Simulation summary

DFT (r2SCAN) predicts that Sr2AcSbO6 in P2_1/c has an electrons per atom (filled shells, Ac 6d) of 1.2, a band centre from the valence band top (filled shells, Ac 6d) of -2.22 eV, an electrons per atom (filled shells, Ac 5f) of 0.5, a band centre from the valence band top (filled shells, Ac 5f) of -1.57 eV, an electrons per atom (filled shells, Sb 5s) of 0.7 and a band centre from the valence band top (filled shells, Sb 5s) of -6.96 eV.